r2SCAN meta-GGA run on NiSi (Pnma), free-standing 1.28 nm thick (100) film, 20 atomic layers, both faces Si-terminated and cut 0.87 Å above the next Ni layer, with 5.4 O atoms/nm² adsorbed in an ordered layer on the top face finished: density of states at the Fermi level (per atom of the conductor) = 0.295 states/(eV atom)
DFT (PBEsol) run on Ru (P63/mmc), randomly distributed substitutional Ir on Ru sites, 6.2 per 100 lattice sites finished: density of states at the Fermi level = 0.91 states/(eV atom)
LDA on PBEsol geometries run on Al (Fm-3m), randomly placed S atoms on Al sites, 2.9 per 100 lattice sites (remark: many defects may have changed form on relaxing) finished: density of states at the Fermi level = 0.39 states/(eV atom)
RPBE on rescaled r2SCAN geometries run on VSi2 (P6222), substrate-free layer, 0.74 nm thick, parallel to the (10-11) plane, 16 atomic layers, both faces Si-terminated and cut 0.60 Å above the next Si layer (remark: functionals differ widely on its moments) finished: density of states at the Fermi level = 0.795 states/(eV atom)
LDA on PBEsol geometries run on CuAl2 (I4/mcm), randomly placed Ta atoms on Al sites, 6.2 per 100 lattice sites, or 9% of the Al sites finished: density of states at the Fermi level = 0.38 states/(eV atom)
LDA on PBEsol geometries run on IrAl (Pm-3m), randomly distributed substitutional Ti on Al sites, 11.8 per 100 lattice sites, or 24% of the Al sites (remark: a cell changed shape, which a film might not allow) finished: density of states at the Fermi level = 0.27 states/(eV atom)
PBEsol + non-self-consistent spin-orbit coupling on rescaled r2SCAN geometries run on WC (P-6m2), free-standing 0.71 nm thick (0001) film, 5 atomic layers, both faces W-terminated, with 6.8 H atoms/nm² adsorbed in an ordered layer on the top face finished: density of states at the Fermi level (per atom of the conductor) = 0.424 states/(eV atom)
LDA on PBEsol geometries run on ScSi (Cmcm), atomic site-swapping disorder, long-range order parameter 0.75, where 1 is ordered and 0 random (remark: the lattice partly rebuilt itself on relaxing; a cell changed shape, which a film might not allow; not fully relaxed) finished: density of states at the Fermi level = 0.67 states/(eV atom), energy above the perfect crystal = 0.287 eV/atom
LDA on PBEsol geometries run on TiSi2 (Cmcm), oxygen atoms inserted at random interstitial positions, 12.1 per 100 lattice sites, begun on the site that a later DFT search found finished: density of states at the Fermi level = 0.37 states/(eV atom)
LDA on PBEsol geometries run on Ta (Im-3m), randomly distributed substitutional Hf on Ta sites, 12.0 per 100 lattice sites finished: density of states at the Fermi level = 1.4 states/(eV atom)
r2SCAN meta-GGA run on TiSi (Pnma), isolated [010] nanowire with a diameter of 1.02 nm, made, 20 atoms per repeat, as Ti10Si10 (remark: magnetic here, unlike the bulk, perhaps spuriously; another spin state competes) finished: density of states at the Fermi level = 0.275 states/(eV atom)
r2SCAN meta-GGA run on Pt2Si (I4/mmm), free-standing 0.2 nm thick (112) film, 1 atomic layer finished: density of states at the Fermi level = 0.376 states/(eV atom)